Calculated properties

Calculations on CuTi2Sb3 in P-4m2 with r²SCAN+SOC yield a density of states N(E) averaged over approximately E_F ± 0.2 eV of 0.709 states/eV per atom.
Calculations on TaCo in P21/m with AM05 yield a density of states N(E) averaged over approximately E_F ± 0.2 eV of 0.530 states/eV per atom and a Fermi velocity averaged over the Fermi surface of 2.636 10⁵ m/s.
Calculations on YPdAl5 in P4/mmm with LDA (VWN) yield a density of states N(E) averaged over approximately E_F ± 0.2 eV of 0.317 states/eV per atom.
With DFT-HSE06, we obtain for Ca2Pt2Zn in Immm a density of states N(E) averaged over approximately E_F ± 0.2 eV of 0.318 states/eV per atom, a modulus of rigidity (Hill average) of 36.04 GPa, a Hill Young's modulus E_H of 94.25 GPa, a polycrystalline Poisson's ratio ν (Hill average) of 0.308, a v_L (polycrystal) of 3.932 km s⁻¹ and a S-wave velocity of the polycrystalline material of 2.072 km s⁻¹.
With optB88-vdW, we obtain for CoPtNi2Si4 in I4mm (-1.2% (001) biaxial strain) a density of states N(E) averaged over approximately E_F ± 0.2 eV of 0.362 states/eV per atom.
With AM05, we obtain for BaMgAuSi2 in I-4m2 a density of states N(E) averaged over approximately E_F ± 0.2 eV of 0.283 states/eV per atom.
With DFT-PBEsol, we obtain for HfTiZr4In4 in P4/m a density of states N(E) averaged over approximately E_F ± 0.2 eV of 1.167 states/eV per atom, a degree of spin polarisation around E_F of -1.39 %, a modulus of rigidity (Hill average) of 58.72 GPa, a Hill Young's modulus E_H of 149.0 GPa, a C11 of 173.7 GPa and a C12 of 71.07 GPa.
Calculations on TiV2CrC4 in R3m (+1.5% (0001) biaxial strain, out-of-plane dimension fixed) with DFT-PBEsol yield a density of states N(E) averaged over approximately E_F ± 0.2 eV of 0.551 states/eV per atom, a strain energy of 9.135 meV per atom and an average of the two in-plane principal stresses (tension taken as positive) of 10.63 GPa.